Compound, System, Functional, Remark, Result
monoclinic hafnium(IV) oxide, Al incorporated on the Hf sublattice neighboring La incorporated on the Hf sublattice, DFT-HSE06, -, E_bind for Al_Hf^{-1} + La_Hf^{-1} -> (Al_Hf–La_Hf)^{-2} (positive if bound) 0.42 eV
monoclinic zirconium(IV) oxide, Hf incorporated on the Zr sublattice neighboring Si incorporated on the Zr sublattice, DFT-r2SCAN, some electrons of Hf_Zr–Si_Zr(-2) may be the host's own; some electrons of Si_Zr(-2) may be the host's own, E_bind for Hf_Zr^{0} + Si_Zr^{-2} -> (Hf_Zr–Si_Zr)^{-2} (positive if bound) 0.02 eV